DFT results

| Formula | Symmetry | System | Functional | Remark | Result | experiment |
|---|---|---|---|---|---|---|
| Sn2Ge3Si | Cm | - | PET-MAD-S 1.6 (machine-learned potential) | - | volume 26.1 Å³/atom | - |
| S1 Se1 Sn2 | Pm, monoclinic | - | mBEEF | doubtful: it includes the strain energy of another functional's geometry | energy of mixing from SnSe and SnS in the Cmcm structure 2.052 meV/atom | - |
| S1 Se2 Sr3 | P-3m1, trigonal | - | PBEsol | - | electron effective mass 0.38 m_e | - |
| HgZn2Te3 | Cc | (010) surface, 6.6 Å film | PBEsol | - | ionization potential 5.11 eV | - |
| Rb2CdSbH | P21/m | - | HSE06 | - | calculated widest gap near the Fermi level 2.041 eV; calculated gap between filled and empty levels 2.041 eV | - |
| Cu1 Si1 Sm1 | P63/mmc, hexagonal | - | r2SCAN | - | density of states within about 0.4 eV of the Fermi level 1.359 states/eV per atom; spin polarisation near the Fermi level 70.30 %; largest spin moment on one atom 5.517 μB | - |
| Al2 Cu1 Se4 | I-42m, tetragonal | (101) slab, 14.3 Å film | r2SCAN+SOC | doubtful: it includes the strain energy of another functional's geometry | surface energy 0.63 J/m2 | - |
| As1 Ga2 In4 Sb5 | P3m1, trigonal | neutral antimony-on-indium antisite defect (site 1 of 4), 36-atom cell, from the pure elements | r2SCAN+rVV10 | doubtful | formation energy 1.63 eV | - |
| Ni | - | neutral vacancy, 27-atom cell | PBEsol | - | density of states within about 0.4 eV of the Fermi level 1.549 states/eV per atom; spin polarisation near the Fermi level -63.87 %; net spin moment of the cell 16.11 μB; largest spin moment on one atom 0.654 μB | - |
| Ba4SeSTe2 | Pmm2 | - | PET-OMAD-S (machine-learned potential) | - | shear modulus (Hill average) 18.96 GPa; Young's modulus (Hill average) 48.20 GPa; highest zone-centre vibration of the computed cell 170.3 cm⁻¹; energy of mixing from Ba2SeTe and Ba2STe in the Pmmn structure 2.555 meV/atom; Poisson's ratio (Hill average) 0.271; longitudinal speed of sound in a polycrystal 3.459 km/s | - |
| Ag1 Pb8 Pd1 | C222, orthorhombic | - | PET-OMAD-S (machine-learned potential) | - | highest zone-centre vibration of the computed cell 128.5 cm⁻¹ | - |
| NbRuFePt | Pmmm | neutral Nb-on-Ru antisite, 32-atom cell, from the pure elements | PET-OMat-S (machine-learned potential) | - | formation energy 0.59 eV | - |
| Nb1 Sn2 | I4/mcm, tetragonal | (101) slab, 8.6 Å film | LDA | doubtful: it includes the strain energy of another functional's geometry | surface energy 1.31 J/m2 | - |
| Hf1 Mo1 N6 Ti4 | C2/m, monoclinic | (110) slab, 8.6 Å film | PET-OMat-S (machine-learned potential) | - | surface energy 1.83 J/m2 | - |
| Au1 Ca6 Zn5 | Cmmm, orthorhombic | - | PBEsol | - | formation energy -0.30 eV/atom | - |
| MnGaAl | P42/mmc | neutral Mn-on-Ga antisite, 24-atom cell | PBEsol | - | density of states within about 0.4 eV of the Fermi level 0.716 states/eV per atom; spin polarisation near the Fermi level 7.99 %; net spin moment of the cell 11.56 μB; largest spin moment on one atom 2.679 μB | - |
| Cu5 Pd2 Rh1 | I4/mmm, tetragonal | neutral palladium-site vacancy, 32-atom cell, from the pure elements | SevenNet-l3i5 (machine-learned potential) | - | formation energy 1.29 eV | - |
| LaPtPdIn | P63mc | (10-10) surface, 4.0 Å film | PBEsol | - | density of states within about 0.2 eV of the Fermi level 0.694 states/eV per atom | - |
| Nb1 Si6 W2 | I4/mmm, tetragonal | - | PET-OMat-S (machine-learned potential) | - | lowest optical phonon at the zone centre (negative if imaginary) 107.0 cm⁻¹ | - |
| La3Cu | Pnma | Co substituting for Cu, 25% Co | r2SCAN | - | density of states within about 0.4 eV of the Fermi level 1.144 states/eV per atom | - |
| Au1 C8 Si7 | Cm, monoclinic | far pair | HSE06 | - | calculated widest gap near the Fermi level 0.981 eV; calculated gap between filled and empty levels 0.000 eV | - |
| Cd3 Hg1 Te4 | Pmm2, orthorhombic | neutral tellurium-site vacancy (next to 2 Cd and 2 Hg), 32-atom cell | HSE06 | - | calculated widest gap near the Fermi level 1.462 eV; calculated gap between filled and empty levels 1.462 eV | Cd0.75Hg0.25Te (alloy, F-43m): optical gap = 1.03 eV (film, electrodeposited, annealed at 300 C, optical absorption) |
| chalcopyrite CuInS2 | - | bismuth at the sulfur position, 1 in 16 | PBEsol | - | substitution energy 2.15 eV | - |
| TaMnCo2 | Fm-3m | - | r2SCAN+rVV10 | - | density of states within about 0.4 eV of the Fermi level 0.428 states/eV per atom; spin polarisation near the Fermi level 73.71 %; largest spin moment on one atom 3.618 μB | - |
| Hf2 Rh1 Ru1 | Fm-3m, cubic | silver at the rhodium position, 1 in 8 | AM05 | doubtful: it includes the strain energy of another functional's geometry | substitution energy 1.93 eV | - |
| S4 Sn1 V1 | P21/c, monoclinic | neutral vanadium-site vacancy, 24-atom cell | PBEsol | - | density of states within about 0.4 eV of the Fermi level 0.519 states/eV per atom; spin polarisation near the Fermi level 9.26 %; net spin moment of the cell 2.109 μB; largest spin moment on one atom 1.213 μB | - |
| Ni3 Rh1 | Pm-3m, cubic | - | vdW-DF-cx | - | density of states within about 0.2 eV of the Fermi level 1.736 states/eV per atom; mean Fermi velocity 2.361 10⁵ m/s; spin polarisation near the Fermi level -42.52 %; largest spin moment on one atom 0.634 μB | - |
| Ge1 Si2 Ti6 | P-62m, hexagonal | (10-10) slab, 17.8 Å film | PBEsol | - | work function 4.03 eV | - |
| As4 Mg2 Si1 Sn1 | I-4, tetragonal | (100) slab, 15.0 Å film | MGGAC | - | calculated smallest direct gap 1.712 eV | - |
| Ir4 Ni1 Y5 | P4/mmm, tetragonal | - | PBEsol | - | density of states within about 0.2 eV of the Fermi level 0.540 states/eV per atom | - |
| Ga2GeTe | I-42d | - | PET-OMat-S+D3(BJ) (machine-learned potential) | - | formation energy -0.16 eV/atom | - |
| S1 Sc1 | P63/mmc, hexagonal | (10-10) slab, 9.2 Å film | PBEsol | - | surface energy 1.02 J/m2 | - |